First-principles data

Within RPBE, magnesium incorporated on the nickel sublattice at the Σ5 (310) symmetric tilt grain boundary about [001] in CsCl-type NiAl (solute concentration per unit boundary area: 1.29 nm⁻²) (remark: not checked against measurements) is found to have an energy of segregation from the same kind of site in bulk NiAl to the most stable site (negative if bound) of -1.07 eV.